Calculated properties

Calculations on the (111) surface of Cr3Se4 (Fd-3m) with r2SCAN yield a specific surface energy of 0.6 J m⁻².
With r2SCAN, we obtain for the (10-10) surface of Ba3Rh2O9 (P63/mmc) a specific surface energy of 0.4 J m⁻².
With r2SCAN, we obtain for the (100) monoclinic YSb3S4Br4 surface (Pm) a specific surface energy of 0.1 J m⁻².
Calculations on the (0001) hexagonal Al3Ir2Er surface (P6/mmm) with r2SCAN yield a specific surface energy of 1.9 J m⁻².
With r2SCAN, we obtain for the (311) cubic Rh4CoNiO8 surface (F-43m) (remark: may be polar) a specific surface energy of 1.7 J m⁻².
Calculations on the (3-1-21) rhombohedral Bi3Ba7KTe3 surface (R3) with r2SCAN+rVV10 yield a specific surface energy of 0.6 J m⁻².
Calculations on the (001) orthorhombic AlGe2Se6 surface (C222) with r2SCAN+rVV10 yield a specific surface energy of 0.1 J m⁻².
With r2SCAN, we obtain for the (100) monoclinic CdBeGe2As4 surface (Pc) a specific surface energy of 0.6 J m⁻².